Calculations on ordered NaSe0.5S0.5 (P63mc, No. 186) (under biaxial strain of +0.8% in the (10-10) plane) with HSE06 yield a mean electron mass of 0.42 m_e. Calculations on Ga7N2P2As3 (R3m, No. 160) ([0001], [1-100] shear strain component = +1.2%) with r2SCAN yield an energy relative to the unstrained cell of 0.387 meV/atom and a shear stress of 0.568 GPa. Calculations on Ir4MnGd2As3 (P-4m2, No. 115) with PBEsol (remark: without LO-TO splitting) yield a top optical phonon of 314 cm-1. Calculations on CoRhMnGe (F-43m, No. 216) (+2% uniaxial strain parallel to [111]) with r2SCAN yield a density of states within about 0.2 eV of the Fermi level of 0.272 states/eV per atom, a mean Fermi velocity of 6.503 10⁵ m/s, a spin polarisation near the Fermi level of 69.88 %, a largest spin moment on one atom of 3.623 μB, an orbital moment of the most magnetic element of 0.017 μB and an energy relative to the unstrained cell of 4.098 meV/atom. With rev-vdW-DF2, we obtain for PtSn2S6 (P-3m1, No. 164) a shear modulus (Hill average) of 24.99 GPa, a Young's modulus (Hill average) of 61.96 GPa, an elastic constant C11 of 145.2 GPa, an elastic constant C12 of 40.61 GPa and an elastic constant C13 of 18.79 GPa. With GAM, we obtain for GaTi2C (R3m, No. 160) (+2% uniaxial strain parallel to [1-100]) a density of states within about 0.2 eV of the Fermi level of 0.320 states/eV per atom and a mean Fermi velocity of 4.514 10⁵ m/s. With PBEsol, we obtain for gallium(III) antimonide (GaSb) a bulk modulus of 53 GPa. Experimentally, GaSb (F-43m) has a bulk modulus of 56.5 GPa. With HSE06, we obtain for VBa2O3H (Immm, No. 71) (P = 6 GPa) a volume of 14.1 Å³/atom. Calculations on Zr4MoHfN6 (Pm, No. 6) (+2.4% uniaxial strain parallel to [001]) with PBEsol yield a density of states within about 0.4 eV of the Fermi level of 0.337 states/eV per atom, an energy relative to the unstrained cell of 6.352 meV/atom and a uniaxial stress, positive in tension of 7.462 GPa. With r2SCAN, we obtain for HfAg2S2Se (C2/m, No. 12) (remark: doubtful: it includes the strain energy of another functional's geometry) an energy of formation of -0.87 eV/atom. With SCAN, we obtain for Na2HCl (P4/mmm, No. 123) an onset of strong absorption (10 per μm) of 4.901 eV, a reflectance at 589 nm of 6.364 %, a refractive index at 589 nm of 1.675, an extinction coefficient at 589 nm of 0.000, a refractive index at 193 nm of 1.626 and an extinction coefficient at 193 nm of 0.908. Calculations on Ag3VS3Te (R3m) with r2SCAN yield a bulk modulus of 23 GPa. Calculations on ordered In0.375Ga0.5Al0.125N (Pm, No. 6) with PBEsol yield an onset of strong absorption (10 per μm) of 2.745 eV, a reflectance at 589 nm of 20.98 %, a refractive index at 589 nm of 2.643, an extinction coefficient at 589 nm of 0.328, a refractive index at 193 nm of 2.354 and an extinction coefficient at 193 nm of 1.312. Calculations on LaHI2 (R3m, No. 160) with PBEsol (remark: doubtful: it includes the strain energy of another functional's geometry) yield an energy of formation of -1.70 eV/atom. With LDA, we obtain for PbH3BCl5NSi (P21/m, No. 11) a hole mass (harmonic mean over directions) of 3.280 m_e. Calculations on NiPt2Ti3Si3 (Cc, No. 9) with HSE06 yield a volume of 15.8 Å³/atom.